Calculated properties

Q: What does HLE17 give for AlHf$_{2}$NbO$_{8}$ [I$\bar{4}$m2, #119]?
A: The onset of strong absorption (10 per μm) is 4.222 eV, the reflectance at 589 nm is 13.20 %, the refractive index at 589 nm is 2.142, the extinction coefficient at 589 nm is 0.000, the refractive index at 193 nm is 2.496 and the extinction coefficient at 193 nm is 1.080.

Task: estimate the Hartree-Fock result for ThTlLiSe$_{3}$ [Cmcm, #63].
Answer: onset of strong absorption (10 per μm) 8.550 eV, reflectance at 589 nm 11.21 %, refractive index at 589 nm 2.007, extinction coefficient at 589 nm 0.000, refractive index at 193 nm 2.344 and extinction coefficient at 193 nm 0.000

Task: estimate the DFT-r2SCAN result for Sr$_{4}$SO$_{3}$ [P$\bar{4}$3m, #215].
Answer: density 3.585 g/cm³, mean distance to the nearest neighbour 2.500 Å, lattice constant a 5.842 Å and mean distance from the Sr site to its 4 nearest neighbours 2.537 Å

Task: estimate the GLLB-SC result for PbS [P6$_{3}$mc, #186] (under biaxial strain of +1% in the (0001) plane).
Answer: mean electron effective mass 0.26 electron masses
When unstrained PbS (halite, Fm-3m) is measured, the electron mass is 0.16 m_e (density-of-states).

Q: What does DFT-r2SCAN give for MgHg$_{2}$SSe$_{2}$ [Cmc2$_{1}$, #36] (remark: without LO-TO splitting)?
A: The highest zone-center phonon frequency is 354 cm⁻¹.

Task: estimate the MACE-MPA-0 (machine-learned potential) result for AuPbBi [P3m1, #156].
Answer: volume 31.2 Å³ per atom

Q: What does DFT-PBEsol give for TaNiB [Cmcm] (at 2 GPa)?
A: The density of states within about 0.2 eV of the Fermi level is 0.345 states/eV per atom.

Q: What does DFT-PBEsol give for SrNiCuZn [R3m, #160] (remark: without LO-TO splitting)?
A: The highest zone-center phonon frequency is 248 cm⁻¹.

Q: What does DFT-r2SCAN give for UAgSn [P6$_{3}$/mmc, #194]?
A: The density of states within about 0.2 eV of the Fermi level is 0.846 states/eV per atom, the spin polarisation near the Fermi level is 35.86 % and the largest spin moment on one atom is 2.943 μB.

Q: What does DFT-HSE06 give for Ba$_{2}$Mg$_{4}$Au$_{2}$ZnCd [P4mm, #99]?
A: The calculated band gap is 0.00 eV.

Task: estimate the vdW-DF-cx result for HgAlSbSe [R3m].
Answer: lowest optical phonon at the zone centre (negative if imaginary) 29.66 cm⁻¹

Task: estimate the DFT-r2SCAN result for Y$_{2}$CoMnCSi$_{2}$ [Cm, #8] (uniaxially strained by -3% along [001], zero transverse strain).
Answer: density of states within about 0.2 eV of the Fermi level 0.380 states/eV per atom, energy relative to the unstrained cell 10.49 meV/atom and uniaxial stress, positive in tension -7.539 GPa

Task: estimate the DFT-HSE06 result for Mg$_{3}$Cd$_{3}$Se$_{4}$Te$_{2}$ [P3m1, #156].
Answer: calculated band gap 1.42 eV

Q: What does rVV10 give for tetragonal PbO (uniaxially strained by -1% along [100])?
A: The energy relative to the unstrained cell is 0.025 meV/atom and the uniaxial stress, positive in tension is -0.031 GPa.

Q: What does PET-MAD-S 1.6 (machine-learned potential) give for Ga$_{4}$N$_{2}$PSb [Amm2, #38]?
A: The bulk modulus is 96 GPa.

Task: estimate the DFT-r2SCAN result for Na2AgTlF6 [R3] (-2% biaxial strain in the (11-20) plane) (remark: doubtful).
Answer: hole mass (harmonic mean over directions) 8.831 m_e

Task: estimate the PET-OMAD-S (machine-learned potential) result for Ag3VTe4 [P-43m].
Answer: bulk modulus 14 GPa

Task: estimate the r2SCAN+D3(BJ) result for ZnInBiTe [R3m] (remark: doubtful: it includes the strain energy of another functional's geometry).
Answer: formation energy -0.22 eV per atom

Q: What does DFT-r2SCAN give for HgGaSe$_{2}$ [I4/mcm, #140] (at p = 6 GPa)?
A: The density of states within about 0.2 eV of the Fermi level is 0.399 states/eV per atom.

Q: What does DFT-r2SCAN give for Ni$_{2}$Ge$_{3}$ [C2/c, #15]?
A: The density of states within about 0.2 eV of the Fermi level is 0.347 states/eV per atom.

Task: estimate the M06-HF result for SrBiO3 [P21/c] (+3% biaxial strain in the (010) plane).
Answer: calculated band gap 6.52 eV

Q: What does r2SCAN+D3(BJ) give for VHf$_{2}$Pt$_{2}$S$_{10}$ [P$\bar{3}$m1, #164]?
A: The formation energy is -1.15 eV per atom.

Q: What does DFT (LDA) give for Cr$_{3}$FeAl$_{4}$ [P4/mmm, #123] (remark: not the ground state)?
A: The net magnetic moment is 1.00 μB per atom.

Task: estimate the r2SCAN+D3(BJ) result for C$_{14}$H$_{8}$S$_{2}$ [P2$_{1}$/c, #14].
Answer: formation energy -0.02 eV per atom